Within HSE06 ΔSCF on r²SCAN+rVV10 geometries, an O atom (bonded to C and Si) of intact adsorbed Si(OEt)4 on ZrO2(-111) (monoclinic, hydroxylated, bridging OH at 4.5 nm⁻²) (adsorption density 0.75 nm⁻²) (remark: its lab check passed, but had no case like this; a bond of the surface opens) is found to have an O 1s binding energy (referenced to the vacuum level of the adsorbate-free surface, calibrated to one measured line) of 536.78 eV and an EB(O 1s) − EB(substrate O 1s) of 2.14 eV. A surface O atom (bonded to 2 Hf, and to Mo of the adsorbate; 0.5 Å above the adsorbate-free surface's top heavy atom) beside reacted MoF6 (split into F4Mo (on Hf and O) and 2 × F (on Hf)) on clean m-HfO2(001) (adsorption density 0.95 nm⁻²) was studied in PBEsol ΔSCF on r²SCAN+rVV10 geometries (remark: its lab check passed, but had no case like this; the surface is metastable, as it has a lower form; other products may be lower; less sure, as electrons probably drifted into a level that the hole pulls down), where its O 1s binding energy (referenced to the vacuum level of the adsorbate-free surface, calibrated to one measured line) equals 537.92 eV and its EB(O 1s) − EB(substrate O 1s) equals 1.73 eV. Within PBEsol ΔSCF on r²SCAN+rVV10 geometries, an O atom (in Cl2HO3Si; bonded to 2 O) of the adsorbed product of the step O-SiHCl2* + O3 → O-SiCl2(OOOH)* (earlier: SiHCl3 binds at O-H and loses Cl as HCl) on (101)-oriented α-cristobalite SiO2 with a single-silanol surface concentration of 4.9 × 10¹⁴ cm⁻² (adsorption density 0.61 nm⁻²) (remark: its lab check passed, but had no case like this; the product may have lower forms; less sure, as electrons probably drifted into a level that the hole pulls down) is found to have an O 1s binding energy (referenced to the vacuum level of the adsorbate-free surface, calibrated to one measured line) of 541.12 eV and an EB(O 1s) − EB(substrate O 1s) of 3.18 eV. A surface O atom (bonded to 2 Zn, and to In of the adsorbate; 0.2 Å above the adsorbate-free surface's top heavy atom) beside the adsorbed product of the step O-InEt2* + H2O → O-InEt(OH)* + C2H6 (earlier: InEt3 binds at O-H and loses Et as C2H6) on hydroxylated wurtzite ZnO(0001) (5.6 bridging OH/nm²) (adsorption density 0.92 nm⁻²) was studied in PBEsol ΔSCF on r²SCAN+rVV10 geometries (remark: its lab check passed, but had no case like this; the slab has an unscreened polarization field; the slab's own field lowers the top's lines by roughly 0.2 eV against the substrate's; the product may have lower forms), where its O 1s binding energy (referenced to the vacuum level of the adsorbate-free surface, calibrated to one measured line) equals 532.64 eV and its EB(O 1s) − EB(substrate O 1s) equals -0.88 eV. Within PBEsol ΔSCF on r²SCAN+rVV10 geometries, a surface O atom (bonded to Al, and to C of the adsorbate; 2.0 Å below the adsorbate-free surface's top heavy atom) beside reacted CF2 (split into CF (on Al and O) and F (on Al)) on amorphous Al2O3 with 7.2 F atoms/nm² (adsorption density 0.90 nm⁻²) (remark: its lab check passed, but had no case like this; one small patch, and a learned potential made the glass; the surface is metastable, as it has a lower form; other products may be lower) is found to have an O 1s binding energy (referenced to the vacuum level of the adsorbate-free surface, calibrated to one measured line) of 540.03 eV and an EB(O 1s) − EB(substrate O 1s) of 2.29 eV.